Formula & Symmetry & Case & Theory & Remark & Result \\
\hline
indium gallium zinc oxide (InGaZnO$_4$) & No. 10 & Re substituting for Ga, Ga and Zn ordered in rows, charge +3, spin 1/2, about Cs symmetry, nucleus: O with 1 Re at 1.79 Å, 1 Ga at 2.07 Å and 1 Zn at 2.22 Å, 1.79 Å from the atom with the most spin, mean of 2 alike & HSE06 & - & a$_{iso}$(¹⁷O) -1.97 MHz; ¹⁷O anisotropic HFCC A$_{aniso}$ (A∥ = A$_{iso}$ + 2A_aniso) -6.19 MHz; ¹⁷O quadrupolar coupling constant C$_Q$ 3.33 MHz; nuclear quadrupole coupling asymmetry η 0.89; ∫(ρ↑ − ρ↓) dV over the atom's Voronoi cell 0.027 electrons; integrated p spin density inside the atomic PAW sphere 0.009 electrons \\
atomic Br adsorbed on hydroxylated anatase TiO2(001), with 4.7 terminal OH per nm² & - & surface coverage 0.78 /nm² & ωB97M-V//r2SCAN+rVV10 & not checked against measurements; the real surface's reconstruction is left out & adsorption energy, defined as E(adsorbate/surface) − E(surface) − E(free adsorbate) -0.30 eV; ΔE$_{ads}$ relative to ½ Br$_2$(g) 0.72 eV \\
perovskite SrTiO3 with 4 Hf for Ti in 8 formula units & - & one quasi-random cell, stress-free, space group Cc, pseudocubic axes a ≤ b ≤ c & r2SCAN+rVV10 & not checked against measurements; the cell is polar, so this may be a frozen ferroelectric's response; omits the quantum motion that keeps real SrTiO3 non-polar; includes local shifts around the defects & ionic polarization calculated from formal charges 9.0 μC cm⁻² \\
gaseous 1,4-C6H4(NH2)2 & - & name: 1,4-diaminobenzene & r2SCAN-D4//ωB97X-D3(BJ) & this method's mean absolute error is over its lab check's limit & IP_vert 6.89 eV \\
amorphous hydrogenated silicon nitride (SiN:H) with 20 atomic percent hydrogen (simulation cell Si$_{44}$N$_{62}$H$_{26}$) & - & reaction Si-H + HBr → Si-Br + H2 of one molecule with one Si-H bond, at one 1.48 Å bond picked as typical, with the attacked Si bonded to 2 H and 2 N, and the leaving H to 1 Si, before the molecule comes & r2SCAN+rVV10 & the glass is a bond-switching model & net charge on the attacked Si by Bader partitioning 2.86 e; Bader charge on the leaving H atom -0.66 e \\
amorphous HfO$_2$ with F (rearranged, 0.8 O replaced per nm², 2 F added per O removed) & - & cell area 1.20 nm² & r2SCAN+rVV10 & one patch of a glass that a learned potential made & energy of the highest occupied electronic state in the slab's upper half, with the vacuum level at zero -7.41 eV; LUMO level of the upper half of the slab relative to vacuum -3.14 eV \\
dissociation of aqueous [Pd(OH)$_2$(H$_2$O)$_2$] into H⁺ and [Pd(OH)$_3$(H$_2$O)]⁻ & - & - & PBE0-D3(BJ)/SMD//B3LYP-D4 with 12 explicit outer waters & the same calculation in ωB97M-V/SMD missed its lab check; the method's mean absolute error on like measurements is 2.2 log units & −log K$_a$ at 25 °C 6.9 \\
reaction Si2H6(g) → 2 Si(s) + 3 H2(g) & - & - & optB88-vdW//rev-vdW-DF2 & not checked against measurements & electronic energy change of the reaction, ΔE -0.52 eV; free energy change of the reaction at 200 °C, 1 bar of each gas -1.49 eV; free energy change of the reaction at 300 °C, 1 bar of each gas -1.67 eV; free energy change of the reaction at 400 °C, 1 bar of each gas -1.86 eV \\
the reaction Ti(N(CH3)2)4* → Ti(N(CH3)2)3* + N(CH3)2* on Si-terminated C54-TiSi2(111) precovered with 8.8 Si per nm² & - & 1.82 nm² cell & optB88-vdW//rev-vdW-DF2 & the same calculation in rev-vdW-DF2 missed its lab check on clean surfaces' barriers; the barrier may be far too high, as the path may not begin at the reactant's lowest pose; the search may have missed a lower arrangement of the layer; DFT didn't follow the whole path & transition-state energy relative to the adsorbed reactant 0.77 eV; E$_{TS}$ relative to the gas-phase reactant -1.03 eV \\
α-quartz silicon(IV) oxide & No. 154 & C substituting for Si complexed with B substituting for Si, charge 0, C1 symmetry, local vibrational mode: the highest of 6, mainly a stretch of O-C & RPBE at r2SCAN's lattice & its lab check passed, but had no case like this & harmonic frequency 1720 cm^-1 \\
CHCNCH adsorbed on CoAl(110) exposing both Al and Co atoms & - & - & optB88-vdW//rev-vdW-DF2 & the same calculation in rev-vdW-DF2 missed its lab check & formation energy taking CH$_4$(g), NH$_3$(g) and H$_2$(g) as reference states 4.11 eV \\
clean Mo(110) surface & - & F atom (in F5W; bonded to W) of the adsorbed product of the step WF6 → WF5* + F*, at a coverage of 0.89/nm² & r2SCAN on r2SCAN+rVV10 geometries & the product may have lower forms & atoms-in-molecules (AIM) charge on F in the ground state -0.63 e \\